| Formula | Symmetry | Case | Method | E_f [eV atom⁻¹] |
|---|---|---|---|---|
| Ag₃CdSi₂AsSe₅ | P1 | spin-unpolarized | r2SCAN+rVV10 | -0.30 |
| double perovskite lanthanum zinc titanate | - | - | r2SCAN+rVV10 | -3.34 |